DFT results

C6H18N8O6S2 (P-1), -1.2% biaxial strain in the (001) plane; HSE06+D3; calculated lowest direct bandgap 4.314 eV; strain energy 0.560 meV atom⁻¹; mean in-plane stress (negative in compression) -0.519 GPa
ordered Hf0.75Ti0.25P (P3m1); PET-OMAD-S (machine-learned potential) (remark: without LO-TO splitting); highest Γ-point phonon frequency 404 1/cm